DFT results

| formula | space group | theory | result |
|---|---|---|---|
| CaHg₂Cl₆ | P1̄ | r2SCAN+rVV10 | hole effective mass at 9° from [11̄0] 0.77 m_e; hole effective mass at 20° from [111] 2.9 m_e; hole effective mass at 6° from [111̄] 6.3 m_e |
| K₇SrGd₂B₁₅O₃₀ | R32 | r2SCAN meta-GGA | mh* (ab plane) 3.5 m_e; hole eff. mass (c direction) 3.7 m_e |